Computed values

Formula  System  Method  Remark  Length of the newly formed O–H bond in the product [angstrom]
amorphous SiO2 with 4.1 F per nm²  etch step (*O)SiF3 + H2O(g) → *OH + SiF3(OH)(g) (H2O breaking the last Si-O back bond; once the site has reacted with 2 HF), at the Si that starts bonded to F at 1.56, F at 1.57, F at 1.57 and O at 1.60 Å, whose 1.60 Å bond breaks, 1.45 nm² cell  r2SCAN+rVV10  one patch of a glass that a learned potential made; one site of one small amorphous model; the surface is metastable, as it has a lower form  0.97